Computed values

| Formula | Space group | Functional | B0 [GPa] |
|---|---|---|---|
| tetragonal V5Ir4Pt | P4/mmm | GGA-PBEsol | 293 |